Calculated properties

We ran MN12-SX on ε-iron and found that its calculated energy gap is 0.0 eV. In experiments on Fe (phase not stated), the band gap is 0 eV (a metal, no gap).

We ran MACE-MPA-0 (machine-learned potential) on Sr$_7$In$_3$O$_2$ (Cmmm, No. 65) (uniaxially strained by +2% along [100]) and found that its strain energy is 1.554 meV/atom and its tension-positive uniaxial stress is 0.851 GPa.

We ran r²SCAN+D4 on C$_{16}$H$_{11}$ISe (P1, No. 1) and found that its E$_{form}$ is 0.0 eV atom⁻¹.

We ran r²SCAN on Mn2B (I4/mcm) (+1.5% biaxial strain in the (001) plane) and found that its (001) out-of-plane strain is -1.155 %.

We ran HSEsol on Ag$_2$CuNTe$_4$ (I$\bar{4}$, No. 82) and found that its DOS within ~0.4 eV of E$_F$ is 0.233 states/eV per atom.

When ScBiFe$_2$O$_6$ (R3, No. 146) (spins antiparallel between neighbouring (0001) planes) is calculated with rVV10+U (remark: doubtful: it includes the strain energy of another functional's geometry), the ΔE relative to the FM-initialized calculation is -179.3 meV per Fe atom.

When Nb$_5$W$_4$Ta (P4/mmm, No. 123) is calculated with HSE06, the average volume per atom is 17 A^3/atom.

We ran r²SCAN+D3(BJ) on C$_2$H$_3$P (Cmc2$_1$, No. 36) (P = 4.5 GPa) (remark: without LO-TO splitting) and found that its highest-frequency Γ mode without LO–TO splitting is 3047 cm^-1.

We ran HSE06 on Cu$_2$CoI$_4$ (Fmm2, No. 42) (under biaxial strain of +2.25% in the (001) plane, other dimensions fixed) and found that its magnetization M is 0.0 μ_B/atom.

When ZnBe$_4$S$_2$Se$_3$ (I$\bar{4}$m2, No. 119) is calculated with PBEsol, the calculated minimum direct energy gap is 2.715 eV.

We ran HSE06 on LiCuZnHfS$_4$ (P222, No. 16) (uniaxially strained by -1% along [010]) and found that its cell length a is 5.425 angstrom, its b is 5.458 angstrom, its lattice parameter c is 5.573 angstrom, its mass per unit volume is 4.455 g/cm³, its mean nearest-neighbour (NN) spacing is 2.362 angstrom and its min. Li–1NN distance is 2.396 angstrom.

We ran rVV10 on In$_3$Ag$_2$Co$_2$Sb$_3$ (P3m1, No. 156) (ε = -3.6% along [1$\bar{1}$00], all other strain components zero) and found that its calculated energy gap is 0.0 eV.

We ran GW (G0W0 from r²SCAN) on As$_2$S$_2$Se (R3m, No. 160) and found that its calculated minimum direct energy gap is 0.933 eV.

When Hg$_2$Cd$_4$S$_3$Se$_3$ (P3m1, No. 156) is calculated with B3LYP, the calculated energy gap is 1.2 eV.

We ran PBEsol on YNiGe (P63/mmc) (on the lattice of LaNiGe) and found that its mean nearest-neighbour (NN) spacing is 2.638 angstrom and its mean Y-site bond distance (CN = 12) is 3.171 angstrom.

We ran evGW@r²SCAN on Sc$_6$TeO$_{12}$ (R$\bar{3}$, No. 148) (P = 4 GPa) and found that its calculated minimum direct energy gap is 6.934 eV and its median photon energy of the optical transitions is 11.50 eV.

We ran PBEsol+D3 on CsClF6 (R-3) and found that its E$_{form}$ is -1.5 eV atom⁻¹.

When Zn5S3Se2 (R3m) (-2.25% uniaxial strain along [0001]) is calculated with PBEsol, the electron effective mass is 0.14 m₀.

We ran Stillinger-Weber (force field) on HgZn$_3$S$_3$Te (R3m, No. 160) and found that its average volume per atom is 23 A^3/atom.

We ran HSE12s+SOC on ZrPtAl (P$\bar{6}$2m, No. 189) (uniaxially strained by -3% along [1$\bar{1}$00]) and found that its calculated energy gap is 0.0 eV.

We ran rVV10 on C4H5N3Te (P-1) and found that its minimum optical phonon frequency ω$_{min}$ at the Γ point (imaginary modes negative) is 36.17 cm^-1.

When C$_6$H$_{11}$NO$_2$ (P$\bar{1}$, No. 2) (uniaxially strained by +1% along [010]) is calculated with r²SCANh (remark: doubtful: a label or description may not fit the structure that was computed), the calculated energy gap is 6.3 eV.

We ran r²SCAN+rVV10 on SnCd$_4$Se$_4$Te (R3m, No. 160) and found that its average volume per atom is 24 A^3/atom.

When NiAg2Cu2Ir2 (P1) (P1 order with 68% unlike pairs) is calculated with PBEsol, the average volume per atom is 14 A^3/atom.